* YAlS3 [Ama2]: diffusion Monte Carlo on cohesion (with LDA's fixed nodes, against r²SCAN+rVV10) diffusion Monte Carlo correction to the cohesive energy -0.09 eV per atom
* Al11O15N [P1]: diffusion Monte Carlo on cohesion (with LDA's fixed nodes, against r²SCAN) diffusion Monte Carlo correction to the cohesive energy 0.00 eV per atom
* caesium chlorate [R3m]: diffusion Monte Carlo on cohesion (with LDA's fixed nodes, against r²SCAN) diffusion Monte Carlo correction to the cohesive energy -0.16 eV per atom
* YF3 [Pm-3m]: diffusion Monte Carlo on cohesion (with LDA's fixed nodes, against r²SCAN+rVV10) diffusion Monte Carlo correction to the cohesive energy 0.07 eV per atom